Relaxed structures from a DFT study of an adatom of N on free-standing monolayer ZrNCl (β)

They can include metastable forms and reference structures, such as a clean host or a free molecule. Learned potentials proposed many of the starting structures, and made any amorphous part.

A slab (Cl54N55Zr54, charge +2, net moment 1 μB), relaxed in r2SCAN+rVV10:
163
Lattice="16.2167 9.3627 0 -16.2167 9.3627 0 0 0 22" pbc="T T F"
Cl 0.007 2.038 7.084
Cl 1.801 5.143 7.081
Cl -9.043 5.223 7.079
Cl -5.421 5.211 7.062
Cl -1.799 5.18 7.064
Cl 5.406 5.196 7.064
Cl -10.809 8.326 7.06
Cl -7.192 8.337 7.065
Cl -3.599 8.325 7.064
Cl 0.003 8.288 7.054
Cl 3.599 8.302 7.064
Cl 7.192 8.331 7.062
Cl 10.805 8.329 7.055
Cl -12.618 11.432 7.069
Cl 1.8 11.439 7.06
Cl 12.604 11.446 7.055
Cl -8.978 11.458 7.055
Cl -5.356 11.473 7.081
Cl -1.795 11.453 7.069
Cl 5.371 11.461 7.079
Cl 8.979 11.461 7.061
Cl -7.187 14.573 7.065
Cl -3.562 14.58 7.085
Cl 0.002 14.572 7.082
Cl 3.588 14.573 7.074
Cl -1.787 17.677 7.068
Cl 1.796 17.679 7.081
Zr -3.621 4.164 8.844
Zr 7.231 4.179 8.846
Zr -12.593 7.303 8.849
Zr -5.402 7.293 8.85
Zr -1.806 7.253 8.845
Zr 5.399 7.274 8.85
Zr 8.999 7.295 8.844
Zr 12.593 7.306 8.843
Zr 0 10.343 8.824
Zr -10.76 10.433 8.824
Zr 10.779 10.422 8.838
Zr 14.383 10.41 8.843
Zr 1.794 13.495 8.848
Zr 0 4.131 8.868
Zr 3.608 4.136 8.864
Zr -7.227 4.176 8.852
Zr 1.806 7.244 8.851
Zr -9.002 7.297 8.858
Zr -14.415 10.375 8.877
Zr -7.172 10.419 8.851
Zr -3.58 10.412 8.864
Zr 3.595 10.389 8.857
Zr 7.185 10.412 8.852
Zr -5.379 13.539 8.868
Zr -1.777 13.538 8.877
Zr 5.386 13.535 8.871
Zr 0.006 16.642 8.865
N -5.427 3.134 9.308
N -1.813 3.116 9.314
N 5.427 3.138 9.307
N -3.612 6.237 9.31
N -0.001 6.206 9.319
N 3.606 6.209 9.319
N -10.838 6.269 9.34
N -7.214 6.259 9.317
N 7.208 6.251 9.31
N 10.81 6.254 9.315
N -1.807 9.335 9.307
N 1.81 9.327 9.306
N -12.573 9.389 9.304
N -8.975 9.373 9.307
N -5.376 9.378 9.319
N 5.388 9.359 9.317
N 8.987 9.375 9.308
N 12.586 9.378 9.302
N -0.003 12.435 9.304
N -7.176 12.502 9.319
N 3.568 12.493 9.34
N 7.179 12.5 9.321
N -1.784 15.644 9.347
N 1.817 15.595 9.314
N -0.025 18.691 9.345
N 1.803 3.048 9.355
N -3.54 12.519 9.354
N 0.007 4.123 11.038
N 3.599 4.126 11.036
N -7.228 4.175 11.022
N -3.617 4.16 11.017
N 7.23 4.173 11.019
N 1.803 7.248 11.023
N -9.019 7.296 11.031
N -5.405 7.293 11.021
N -1.801 7.256 11.018
N 5.397 7.276 11.021
N 9.004 7.294 11.017
N 12.593 7.31 11.015
N 0.003 10.331 10.998
N -10.748 10.436 10.998
N -7.178 10.419 11.023
N -3.575 10.425 11.036
N 3.587 10.403 11.031
N 7.185 10.414 11.022
N 10.782 10.42 11.012
N 14.38 10.408 11.014
N -5.369 13.537 11.038
N 5.376 13.541 11.038
N -12.642 7.341 11.08
N -14.417 10.293 11.111
N 1.737 13.517 11.078
N -1.708 13.58 11.109
N 0.056 16.614 11.181
Zr -12.517 9.418 11.419
Zr 0 12.371 11.419
Zr 1.853 15.574 11.396
Zr -5.429 3.136 11.477
Zr -1.826 3.129 11.482
Zr 1.804 3.09 11.512
Zr 5.44 3.143 11.479
Zr -3.613 6.237 11.48
Zr -0.001 6.214 11.484
Zr 3.607 6.219 11.485
Zr -10.8 6.257 11.504
Zr -7.206 6.254 11.484
Zr 7.208 6.252 11.48
Zr 10.792 6.259 11.483
Zr -1.804 9.322 11.479
Zr 1.808 9.315 11.478
Zr -8.965 9.381 11.478
Zr -5.384 9.372 11.486
Zr 5.396 9.355 11.483
Zr 8.985 9.376 11.477
Zr 12.561 9.393 11.473
Zr 16.145 9.384 11.463
Zr -7.183 12.498 11.484
Zr -3.576 12.497 11.512
Zr 3.596 12.466 11.503
Zr 7.192 12.492 11.485
Zr -1.855 15.656 11.466
Cl -0.011 2.027 13.293
Cl -9.026 5.218 13.28
Cl -5.415 5.207 13.272
Cl -1.807 5.184 13.274
Cl 1.803 5.167 13.282
Cl 5.412 5.193 13.275
Cl 9.022 5.215 13.275
Cl -10.84 8.35 13.285
Cl -7.2 8.336 13.275
Cl -3.593 8.321 13.275
Cl 0.002 8.3 13.274
Cl 3.596 8.309 13.275
Cl 7.198 8.328 13.272
Cl 10.801 8.337 13.271
Cl 14.386 8.34 13.289
Cl -12.603 11.39 13.287
Cl 5.383 11.449 13.28
Cl 12.595 11.445 13.271
Cl -8.989 11.453 13.274
Cl -5.375 11.46 13.282
Cl -1.75 11.463 13.288
Cl 1.763 11.453 13.285
Cl 8.991 11.454 13.271
Cl -3.563 14.6 13.293
Cl 3.584 14.574 13.288
Cl 0.203 14.875 14.128
Cl 1.625 17.335 14.164
N 0.443 16.37 14.946

A slab (Cl54N55Zr54, net moment 1 μB), relaxed in r2SCAN+rVV10:
163
Lattice="16.2167 9.3627 0 -16.2167 9.3627 0 0 0 22" pbc="T T F"
Cl -3.599 2.078 7.711
Cl 0.007 2.067 7.737
Cl -9.016 5.205 7.697
Cl -5.405 5.204 7.694
Cl -1.797 5.197 7.707
Cl 1.8 5.171 7.724
Cl 5.395 5.187 7.711
Cl -14.417 8.323 7.749
Cl -10.823 8.327 7.714
Cl -7.207 8.331 7.696
Cl -3.599 8.332 7.697
Cl 0.002 8.321 7.702
Cl 3.596 8.308 7.703
Cl 7.202 8.314 7.697
Cl 10.818 8.32 7.707
Cl -12.629 11.429 7.735
Cl -9.015 11.447 7.705
Cl 1.796 11.447 7.705
Cl 5.398 11.439 7.696
Cl 9.007 11.442 7.694
Cl -5.396 11.457 7.703
Cl -1.795 11.46 7.711
Cl -7.205 14.563 7.702
Cl -3.578 14.58 7.724
Cl 0.004 14.585 7.735
Cl 3.593 14.572 7.714
Cl -1.787 17.685 7.737
Zr -1.802 1.041 9.536
Zr 3.594 4.142 9.531
Zr -7.208 4.162 9.496
Zr -3.606 4.164 9.503
Zr -0.001 4.153 9.526
Zr 7.206 4.161 9.508
Zr -12.612 7.281 9.529
Zr -9.006 7.285 9.501
Zr -5.403 7.288 9.496
Zr -1.801 7.284 9.502
Zr 1.799 7.274 9.51
Zr 5.399 7.27 9.505
Zr 9.008 7.281 9.502
Zr 12.62 7.287 9.526
Zr -10.808 10.407 9.513
Zr -7.201 10.409 9.501
Zr -3.597 10.414 9.505
Zr -0.001 10.404 9.508
Zr 3.601 10.395 9.502
Zr 7.203 10.397 9.496
Zr 10.808 10.404 9.503
Zr -5.4 13.53 9.51
Zr -1.791 13.542 9.531
Zr 1.8 13.519 9.513
Zr 5.405 13.52 9.501
Zr -14.432 10.382 9.571
Zr 0.01 16.671 9.571
N -7.205 6.245 9.95
N 7.206 12.48 9.95
N -0.012 0.007 10.009
N -5.41 3.123 9.954
N -1.806 3.128 9.973
N 1.794 3.089 10.009
N 5.404 3.12 9.974
N -10.809 6.241 9.963
N -3.605 6.248 9.952
N -0.002 6.243 9.962
N 3.598 6.226 9.969
N 7.204 6.238 9.958
N 10.809 6.243 9.962
N -12.606 9.363 9.994
N -9.003 9.366 9.958
N -5.399 9.371 9.953
N -1.8 9.367 9.958
N 1.799 9.358 9.96
N 5.402 9.353 9.953
N 9.004 9.36 9.952
N 12.604 9.363 9.973
N -7.205 12.488 9.96
N -3.592 12.496 9.969
N 0 12.485 9.974
N 3.604 12.476 9.958
N -1.778 15.627 10.009
N 1.805 15.598 9.994
N -1.841 1.063 11.709
N 3.599 4.149 11.698
N -7.214 4.165 11.663
N -3.621 4.175 11.671
N -0.001 4.173 11.682
N 7.209 4.162 11.677
N -12.603 7.277 11.7
N -9.003 7.283 11.667
N -5.407 7.29 11.664
N -1.805 7.288 11.668
N 1.802 7.28 11.677
N 5.401 7.275 11.673
N 9.002 7.282 11.668
N 12.602 7.277 11.682
N -10.789 10.408 11.684
N -7.198 10.408 11.67
N -3.6 10.41 11.673
N 0.001 10.401 11.677
N 3.604 10.393 11.67
N 7.2 10.401 11.664
N 10.791 10.411 11.671
N -5.403 13.525 11.677
N -1.794 13.534 11.699
N 1.809 13.503 11.684
N 5.408 13.518 11.667
N -14.408 10.362 11.78
N 0.039 16.659 11.78
Zr -5.416 3.127 12.125
Zr -1.821 3.143 12.142
Zr 5.412 3.126 12.143
Zr -10.795 6.232 12.126
Zr -7.203 6.243 12.119
Zr -0.005 6.246 12.13
Zr 3.601 6.236 12.136
Zr 7.206 6.242 12.128
Zr 10.805 6.244 12.13
Zr -3.609 6.251 12.122
Zr -12.567 9.367 12.138
Zr -8.988 9.364 12.126
Zr -5.399 9.368 12.123
Zr -1.803 9.364 12.128
Zr 1.801 9.357 12.129
Zr 5.404 9.354 12.123
Zr 8.999 9.363 12.123
Zr 12.585 9.369 12.143
Zr -7.203 12.487 12.129
Zr -3.601 12.489 12.136
Zr -0.001 12.476 12.144
Zr 3.613 12.465 12.126
Zr 7.208 12.479 12.119
Zr 1.821 15.563 12.138
Zr 1.793 3.114 12.171
Zr -1.8 15.616 12.171
Zr -0.053 0.031 12.256
Cl -3.647 2.105 13.943
Cl -9.005 5.199 13.926
Cl -5.418 5.213 13.926
Cl -1.825 5.233 13.932
Cl 1.803 5.214 13.945
Cl 5.411 5.204 13.939
Cl 9.007 5.203 13.933
Cl -10.76 8.315 13.942
Cl -7.199 8.324 13.927
Cl -3.608 8.329 13.928
Cl -0.003 8.323 13.933
Cl 3.605 8.32 13.933
Cl 7.2 8.323 13.928
Cl 10.772 8.327 13.932
Cl -8.994 11.444 13.937
Cl -5.403 11.443 13.933
Cl -1.801 11.437 13.94
Cl 1.809 11.43 13.937
Cl 5.408 11.435 13.927
Cl 8.993 11.449 13.927
Cl 3.636 14.524 13.943
Cl -3.614 14.557 13.945
Cl -0.071 2.232 13.962
Cl 14.249 8.308 13.963
Cl -12.59 11.433 13.967
Cl 0.021 14.55 13.967
Cl -13.989 8.076 14.29
N -15.449 8.921 14.306

A slab (Cl54N55Zr54, net moment 1 μB), relaxed in r2SCAN+rVV10:
163
Lattice="16.2167 9.3627 0 -16.2167 9.3627 0 0 0 22" pbc="T T F"
Cl -3.607 2.086 7.322
Cl -0.005 2.088 7.314
Cl 3.604 2.091 7.307
Cl -9.007 5.202 7.318
Cl -5.406 5.204 7.322
Cl -1.804 5.206 7.321
Cl 1.799 5.21 7.318
Cl 5.403 5.21 7.317
Cl 9.003 5.206 7.317
Cl -14.412 8.328 7.299
Cl -10.806 8.324 7.307
Cl -7.206 8.323 7.317
Cl -3.604 8.323 7.322
Cl -0.002 8.325 7.323
Cl 3.602 8.327 7.322
Cl 7.204 8.328 7.322
Cl 10.805 8.327 7.318
Cl 14.407 8.327 7.312
Cl -9.009 11.448 7.312
Cl -5.409 11.443 7.317
Cl -1.805 11.442 7.319
Cl 1.801 11.445 7.322
Cl 5.405 11.446 7.321
Cl 9.007 11.447 7.323
Cl -3.615 14.562 7.313
Cl -0.004 14.562 7.312
Cl 3.604 14.563 7.314
Zr -1.801 1.041 9.127
Zr 1.797 1.047 9.103
Zr -7.209 4.164 9.125
Zr -3.604 4.163 9.126
Zr -0.003 4.165 9.122
Zr 3.601 4.167 9.118
Zr 7.205 4.167 9.119
Zr -12.614 7.282 9.103
Zr -9.009 7.284 9.118
Zr -5.406 7.283 9.124
Zr -1.803 7.285 9.126
Zr 1.799 7.287 9.125
Zr 5.402 7.288 9.125
Zr 9.005 7.287 9.123
Zr 12.606 7.285 9.118
Zr -10.808 10.409 9.107
Zr -7.207 10.405 9.119
Zr -3.605 10.404 9.123
Zr -0.001 10.408 9.125
Zr 3.601 10.409 9.126
Zr 7.205 10.407 9.126
Zr 10.811 10.407 9.125
Zr -5.409 13.526 9.12
Zr -1.807 13.523 9.118
Zr 1.799 13.532 9.127
Zr 5.404 13.526 9.122
Zr -0.008 16.645 9.102
N -5.408 3.125 9.58
N -1.802 3.124 9.578
N 1.8 3.127 9.569
N 5.404 3.125 9.57
N -10.811 6.244 9.569
N -7.21 6.245 9.578
N -3.605 6.244 9.581
N -0.002 6.245 9.58
N 3.601 6.245 9.578
N 7.203 6.246 9.578
N 10.804 6.244 9.575
N -16.21 9.361 9.564
N -12.612 9.368 9.555
N -9.01 9.366 9.57
N -5.408 9.364 9.578
N -1.803 9.366 9.58
N 1.8 9.366 9.58
N 5.403 9.368 9.581
N 9.007 9.367 9.58
N 12.611 9.365 9.576
N -7.212 12.486 9.574
N -3.609 12.484 9.575
N -0.003 12.488 9.576
N 3.602 12.489 9.578
N 7.205 12.488 9.58
N -1.815 15.601 9.563
N 1.8 15.619 9.564
N -1.801 1.041 11.29
N 1.815 1.049 11.271
N -7.21 4.165 11.294
N -3.603 4.161 11.294
N 0.001 4.161 11.292
N 3.603 4.162 11.289
N 7.203 4.164 11.288
N -12.602 7.296 11.271
N -9.013 7.288 11.289
N -5.407 7.284 11.293
N -1.803 7.285 11.294
N 1.8 7.285 11.294
N 5.402 7.287 11.293
N 9.005 7.286 11.291
N 12.606 7.285 11.287
N -10.815 10.405 11.276
N -7.211 10.405 11.287
N -3.606 10.404 11.291
N -0.001 10.409 11.293
N 3.6 10.41 11.294
N 7.205 10.408 11.294
N 10.812 10.406 11.293
N -5.41 13.526 11.288
N -1.807 13.524 11.287
N 1.799 13.531 11.29
N 5.402 13.531 11.292
N -0.03 16.632 11.26
Zr -5.406 3.123 11.747
Zr -1.801 3.115 11.745
Zr 1.802 3.125 11.739
Zr 5.403 3.122 11.737
Zr -10.812 6.247 11.739
Zr -7.209 6.245 11.746
Zr -3.604 6.242 11.748
Zr -0.001 6.243 11.748
Zr 3.602 6.245 11.746
Zr 7.204 6.245 11.745
Zr 10.807 6.245 11.743
Zr -16.187 9.348 11.745
Zr -12.616 9.365 11.705
Zr -9.013 9.367 11.737
Zr -5.408 9.365 11.745
Zr -1.803 9.367 11.747
Zr 1.8 9.368 11.747
Zr 5.402 9.369 11.748
Zr 9.009 9.367 11.747
Zr 12.618 9.366 11.744
Zr -7.211 12.486 11.741
Zr -3.607 12.485 11.743
Zr 0.002 12.493 11.744
Zr 3.595 12.494 11.745
Zr 7.204 12.489 11.748
Zr -1.814 15.602 11.736
Zr 1.8 15.645 11.745
N 1.585 17.565 13.063
Cl 0.023 2.058 13.548
Cl -9.014 5.211 13.549
Cl 1.803 5.2 13.549
Cl 5.401 5.198 13.547
Cl 9.004 5.202 13.547
Cl -10.846 8.332 13.544
Cl -7.216 8.327 13.547
Cl -3.607 8.325 13.55
Cl 7.204 8.325 13.55
Cl 10.811 8.324 13.549
Cl -12.626 11.416 13.544
Cl -9.019 11.442 13.542
Cl -5.412 11.445 13.547
Cl -1.805 11.449 13.549
Cl -3.611 14.565 13.547
Cl -0.003 14.583 13.546
Cl 3.592 14.603 13.548
Cl -1.791 17.68 13.546
Cl -3.601 2.081 13.552
Cl -5.407 5.205 13.55
Cl -1.799 5.199 13.551
Cl -0.001 8.326 13.551
Cl 3.602 8.326 13.551
Cl 9.008 11.447 13.551
Cl 1.799 11.452 13.552
Cl 5.401 11.454 13.551
Cl 1.77 17.671 14.701

A slab (Cl54N55Zr54, net moment 1 μB), relaxed in r2SCAN+rVV10:
163
Lattice="16.2167 9.3627 0 -16.2167 9.3627 0 0 0 22" pbc="T T F"
Cl -0.003 2.066 7.637
Cl -9.016 5.218 7.61
Cl -5.399 5.198 7.616
Cl -1.801 5.163 7.637
Cl 1.796 5.189 7.623
Cl 5.414 5.198 7.617
Cl -14.418 8.325 7.631
Cl -10.803 8.34 7.622
Cl -7.201 8.335 7.623
Cl -3.601 8.309 7.621
Cl -0.01 8.306 7.62
Cl 3.588 8.32 7.61
Cl 7.205 8.319 7.606
Cl 10.83 8.313 7.633
Cl -12.599 11.448 7.623
Cl -1.805 11.445 7.629
Cl 9.011 11.449 7.606
Cl 12.625 11.419 7.64
Cl -8.975 11.464 7.638
Cl -5.395 11.455 7.636
Cl 1.774 11.453 7.627
Cl 5.39 11.453 7.6
Cl -7.179 14.567 7.641
Cl -0.009 14.571 7.632
Cl 3.581 14.586 7.628
Cl 14.419 8.328 7.65
Cl -3.605 14.56 7.65
Zr 1.827 1.054 9.421
Zr -3.603 4.144 9.439
Zr 0 4.137 9.442
Zr -7.213 4.168 9.411
Zr 3.618 4.169 9.424
Zr 7.225 4.171 9.44
Zr -12.61 7.293 9.435
Zr -9.007 7.297 9.423
Zr -5.406 7.267 9.423
Zr -1.798 7.26 9.43
Zr 1.792 7.274 9.422
Zr 5.398 7.284 9.411
Zr 9.003 7.295 9.421
Zr -10.791 10.412 9.432
Zr -7.186 10.417 9.442
Zr -3.603 10.375 9.419
Zr -0.007 10.395 9.433
Zr 3.593 10.405 9.412
Zr 7.187 10.416 9.402
Zr 10.797 10.404 9.42
Zr -1.803 13.522 9.44
Zr 1.791 13.531 9.437
Zr 5.398 13.534 9.413
Zr 0.001 16.647 9.442
Zr 14.413 10.38 9.463
Zr -5.385 13.539 9.463
Zr -3.596 16.642 9.47
N -1.807 3.077 9.913
N 1.817 3.13 9.881
N -7.215 6.247 9.869
N -3.6 6.226 9.882
N -0.001 6.213 9.884
N 3.597 6.245 9.87
N 7.206 6.248 9.871
N -10.812 6.252 9.873
N 10.819 6.257 9.908
N -5.405 9.346 9.88
N -1.802 9.344 9.879
N -16.193 9.366 9.894
N -12.597 9.372 9.881
N -8.985 9.381 9.885
N 1.794 9.359 9.872
N 5.393 9.362 9.857
N 8.987 9.376 9.857
N 12.604 9.353 9.907
N -10.793 12.489 9.884
N -7.17 12.511 9.914
N -3.594 12.462 9.892
N -0.02 12.486 9.9
N 3.594 12.489 9.864
N 7.202 12.497 9.857
N 10.806 12.484 9.87
N -1.796 15.601 9.877
N 1.788 15.623 9.903
N -3.596 4.138 11.606
N -0.003 4.143 11.611
N 3.612 4.166 11.593
N -12.616 7.288 11.603
N -9.002 7.29 11.59
N -5.404 7.274 11.592
N -1.805 7.259 11.598
N 1.8 7.272 11.59
N 5.397 7.294 11.579
N 8.977 7.299 11.583
N -14.371 10.419 11.592
N -10.792 10.418 11.6
N -7.193 10.417 11.611
N -3.596 10.355 11.589
N -0.004 10.402 11.601
N 3.588 10.401 11.578
N 7.184 10.417 11.57
N 10.781 10.425 11.582
N -8.984 13.529 11.607
N 1.813 13.517 11.588
N 5.401 13.539 11.579
N 8.994 13.528 11.578
N 14.408 10.33 11.673
N -1.844 13.514 11.667
N -5.341 13.569 11.674
N -3.567 16.626 11.694
N -0.013 16.686 11.672
Zr 0.065 0.041 12.021
Zr -5.426 3.132 12.038
Zr 1.821 3.133 12.049
Zr 5.421 3.134 12.049
Zr -7.211 6.24 12.038
Zr -3.607 6.224 12.048
Zr 0.001 6.228 12.049
Zr 3.606 6.247 12.039
Zr -10.805 6.25 12.04
Zr 7.19 6.254 12.039
Zr -5.407 9.341 12.048
Zr -1.791 9.332 12.048
Zr -8.996 9.369 12.05
Zr 1.799 9.353 12.039
Zr 5.391 9.372 12.027
Zr 8.971 9.386 12.026
Zr -3.604 12.406 12.019
Zr 3.61 12.481 12.031
Zr 7.193 12.493 12.027
Zr -1.731 15.562 12.049
Zr -1.801 3.098 12.071
Zr 10.778 6.293 12.055
Zr -12.581 9.37 12.05
Zr 12.552 9.37 12.054
Zr -7.184 12.497 12.071
Zr 0.012 12.47 12.063
Zr 1.819 15.6 12.065
Cl -9.013 5.206 13.842
Cl 3.598 8.324 13.842
Cl 7.175 8.34 13.838
Cl 1.809 11.426 13.846
Cl 5.396 11.449 13.839
Cl 8.978 11.464 13.838
Cl 3.621 14.566 13.847
Cl 0.003 2.044 13.878
Cl 3.619 2.089 13.857
Cl -5.414 5.194 13.852
Cl -1.803 5.181 13.861
Cl 1.807 5.198 13.855
Cl 5.409 5.214 13.853
Cl 9.017 5.229 13.874
Cl -14.423 8.339 13.869
Cl -10.801 8.329 13.857
Cl -7.201 8.321 13.855
Cl -3.602 8.306 13.855
Cl 0 8.311 13.856
Cl 10.657 8.411 13.851
Cl -1.819 11.441 13.867
Cl 12.592 11.429 13.873
Cl -8.99 11.456 13.862
Cl -5.369 11.459 13.877
Cl 0.133 14.481 13.864
N -2.286 15.924 14.254
Cl 13.835 8.331 14.4
Cl -3.855 15.074 14.394

A slab (Cl54N55Zr54, charge +1), relaxed in r2SCAN+rVV10:
163
Lattice="16.2167 9.3627 0 -16.2167 9.3627 0 0 0 22" pbc="T T F"
Cl -0.003 2.064 7.636
Cl -9.017 5.219 7.606
Cl -5.398 5.196 7.614
Cl -1.802 5.16 7.634
Cl 1.796 5.189 7.619
Cl 5.416 5.198 7.615
Cl -14.419 8.326 7.627
Cl -10.803 8.341 7.62
Cl -7.201 8.336 7.619
Cl -3.601 8.307 7.617
Cl -0.011 8.306 7.619
Cl 3.587 8.32 7.606
Cl 7.205 8.319 7.602
Cl 10.831 8.312 7.631
Cl 14.419 8.326 7.648
Cl -12.597 11.448 7.619
Cl -1.806 11.445 7.625
Cl 9.01 11.449 7.602
Cl 12.626 11.416 7.637
Cl -8.972 11.466 7.635
Cl -5.394 11.456 7.635
Cl 1.772 11.454 7.623
Cl 5.389 11.454 7.598
Cl -7.176 14.568 7.638
Cl -3.604 14.561 7.647
Cl -0.01 14.571 7.629
Cl 3.578 14.587 7.625
Zr -3.601 4.14 9.425
Zr 0 4.139 9.428
Zr -7.215 4.167 9.397
Zr 3.617 4.169 9.41
Zr -12.613 7.293 9.421
Zr -9.006 7.296 9.408
Zr -5.406 7.268 9.409
Zr -1.8 7.258 9.416
Zr 1.794 7.273 9.407
Zr 5.398 7.286 9.397
Zr 9.001 7.295 9.407
Zr -14.386 10.417 9.407
Zr -10.789 10.415 9.418
Zr -7.187 10.416 9.428
Zr -3.601 10.372 9.405
Zr -0.008 10.397 9.418
Zr 3.59 10.404 9.398
Zr 7.188 10.415 9.387
Zr 10.796 10.406 9.406
Zr -8.988 13.534 9.427
Zr -1.806 13.52 9.426
Zr 1.792 13.53 9.422
Zr 5.398 13.536 9.398
Zr 0.001 16.652 9.428
Zr 14.411 10.377 9.45
Zr -5.383 13.543 9.45
Zr -3.592 16.64 9.457
N 5.392 9.366 9.849
N 7.198 12.495 9.849
N -5.412 3.125 9.865
N -1.802 3.069 9.908
N 1.814 3.128 9.875
N 5.426 3.133 9.878
N -7.211 6.246 9.862
N -3.604 6.22 9.876
N -0.002 6.216 9.877
N 3.6 6.243 9.863
N 7.203 6.246 9.866
N -10.814 6.258 9.866
N 10.818 6.265 9.905
N -5.406 9.35 9.874
N -1.797 9.341 9.873
N 12.597 9.348 9.904
N -16.191 9.372 9.891
N -12.592 9.371 9.875
N -8.987 9.379 9.878
N 1.789 9.357 9.865
N 8.991 9.374 9.851
N -7.16 12.511 9.91
N -3.598 12.456 9.889
N -0.023 12.494 9.895
N 3.597 12.488 9.858
N -1.789 15.597 9.874
N 1.78 15.621 9.898
N -3.599 4.138 11.594
N -0.004 4.136 11.598
N -7.218 4.166 11.566
N 3.618 4.168 11.581
N -12.613 7.291 11.59
N -9.006 7.293 11.577
N -5.404 7.267 11.58
N -1.801 7.26 11.586
N 1.795 7.274 11.577
N 5.398 7.289 11.566
N 8.984 7.303 11.57
N -14.375 10.423 11.58
N -10.791 10.414 11.588
N -7.186 10.421 11.599
N -3.601 10.358 11.578
N -0.006 10.398 11.588
N 3.591 10.404 11.565
N 7.179 10.42 11.556
N 10.78 10.417 11.57
N -8.985 13.533 11.595
N 1.806 13.522 11.575
N 5.398 13.535 11.566
N 14.413 10.327 11.663
N -1.838 13.518 11.657
N -5.337 13.566 11.664
N -3.571 16.63 11.684
N -0.016 16.679 11.662
Zr 0.068 0.038 12.018
Zr 1.824 3.136 12.044
Zr 5.422 3.132 12.044
Zr -10.804 6.248 12.034
Zr -7.213 6.24 12.032
Zr -3.605 6.223 12.042
Zr 0.002 6.225 12.043
Zr 3.604 6.248 12.033
Zr 7.192 6.257 12.034
Zr -5.407 9.337 12.044
Zr -1.794 9.331 12.043
Zr -12.582 9.372 12.045
Zr -8.993 9.371 12.044
Zr 1.801 9.354 12.033
Zr 5.389 9.37 12.021
Zr 8.966 9.389 12.021
Zr -3.601 12.405 12.016
Zr 3.607 12.482 12.025
Zr 7.193 12.495 12.021
Zr 10.79 12.492 12.033
Zr -1.733 15.563 12.047
Zr -1.803 3.098 12.067
Zr 10.777 6.291 12.052
Zr 12.553 9.372 12.052
Zr -7.185 12.498 12.068
Zr 0.014 12.465 12.059
Zr 1.823 15.602 12.061
Cl 3.62 2.09 13.842
Cl -9.014 5.206 13.827
Cl -5.415 5.193 13.834
Cl -1.803 5.18 13.845
Cl 1.807 5.198 13.839
Cl 5.41 5.215 13.835
Cl -10.8 8.33 13.839
Cl -7.201 8.32 13.839
Cl -3.602 8.304 13.84
Cl -0.001 8.31 13.837
Cl 3.598 8.325 13.826
Cl 7.175 8.341 13.823
Cl 10.657 8.411 13.834
Cl 1.809 11.427 13.831
Cl 5.394 11.45 13.821
Cl -8.989 11.456 13.847
Cl 8.977 11.464 13.822
Cl 0.128 14.483 13.846
Cl 3.62 14.566 13.832
Cl 0.006 2.045 13.86
Cl 9.018 5.229 13.859
Cl -14.42 8.339 13.855
Cl -1.818 11.437 13.852
Cl 12.591 11.428 13.86
Cl -5.37 11.457 13.859
N -2.29 15.936 14.242
Cl 13.823 8.332 14.402
Cl -3.846 15.081 14.391
